Ti_i in β-trisilicon tetranitride (charge state +1, total spin 3/2, approximate point group S6) was studied in DD-PBE0 on HSE06 geometries, where its total spin population on the N atoms equals 0.38 electrons, its total spin population on the Si atoms equals 0.24 electrons and its total spin population on the Ti atoms equals 2.38 electrons.

Within PBEsol on HSE06 geometries, O_N in sinoite (disilicon dinitride oxide) (charge state 0, total spin 1/2, approximate point group C1) (remark: this charge is never the stable one) is found to have a total spin population on the N atoms of 0.22 electrons, a total spin population on the O atoms of 0.14 electrons and a total spin population on the Si atoms of 0.63 electrons.